{"compound": "kyawthuite (BiO4Sb)", "system": "neutral vacancy on the Bi sublattice", "method": "DFT-r2SCAN", "vacancy-induced change in total magnetic moment [Bohr magnetons]": 1}